DFT results

CaRh2O6 in P-31m; LDA (remark: doubtful: it includes the strain energy of another functional's geometry); formation energy: -1.55 eV per atom
Ga2Sb in P63/mmc, ε = +2.4% along [0001], all other strain components zero; r²SCAN; mean distance to the nearest neighbour: 2.963 Å; shortest distance from Ga to its first shell of neighbours: 2.905 Å; longest distance from Ga to its first shell of neighbours: 3.287 Å
TiPtS2Se2 in C2/m, using the SnPtS2Se2 cell parameters; vdW-DF-cx; density of states within about 0.2 eV of the Fermi level: 0.303 states/eV per atom
PbGe4O9 in C2; HSE06; calculated band gap: 5.30 eV
K2TeCl4 in I4/mmm; AFQMC; cohesive energy: 2.874 eV/atom
InGaAlSb3 in Cc; vdW-DF-cx (remark: doubtful: it includes the strain energy of another functional's geometry); formation energy: -0.08 eV per atom
NbPt3 in Pm-3m, +1% isotropic strain within the (001) plane; r²SCAN; density: 17.81 g/cm³; mean distance to the nearest neighbour: 2.807 Å; shortest distance from Nb to its first shell of neighbours: 2.807 Å; longest distance from Nb to its first shell of neighbours: 2.838 Å; strain normal to the (001) plane: -1.233 %
LuNi2B2C in I4/mmm, +1.5% uniaxial strain along [001]; r²SCAN; calculated band gap: 0.00 eV [expt.: unstrained LuNi2B2C (I4/mmm): band gap = 0 eV (a metal, no gap)]
ordered In0.4Al0.6P0.8Sb0.2 in R3m, -1% isotropic strain within the (11-20) plane; PBEsol; calculated smallest direct gap: 0.524 eV
Ti3Mn2Pd in P4/mmm; PBEsol; volume: 13.5 Å³ per atom
TiCo2Pt in P4/mmm, biaxially strained by -2.25% in the (001) plane, cell otherwise fixed; PBEsol (remark: doubtful: the cells may be in different spin or electronic states, so their differences needn't come from the stated change); net magnetic moment: 0.00 μB per atom
CaAg2SiS4 in I222; HISS; mean electron effective mass: 0.28 electron masses